Simulation summary

Task: estimate the r2SCAN result for a-SiO2/largely crystalline HfO2 with a layer of (Al,Ga)O_x, Al:Ga = 75:25 (remark: a learned potential made the glass).
Answer: Vth change 0.193 V, added thickness 1.978 Å and energy relative to the crystalline oxide, normalised per cation 0.378 eV

Q: What does r2SCAN with hybrid band edges give for a-Ta0.6Sm0.4O2.1 on a GaN substrate (remark: a learned potential made the glass; this method failed a lab check: barrier for electrons; 4f levels left out)?
A: The CBO (Ta0.6Sm0.4O2.1 relative to GaN) is 1.533 eV.

Task: estimate the r2SCAN+rVV10 with HSE06 band edges result for the Mg(0001)/1L-GeS junction (remark: this method failed a lab check: a barrier's change between two contacts, against spectra).
Answer: n-SBH 0.674 eV and p-SBH 1.726 eV

Task: estimate the r2SCAN result for an Er3Si5/InAlP2(110) Schottky contact.
Answer: specific interfacial energy -0.18 J/m²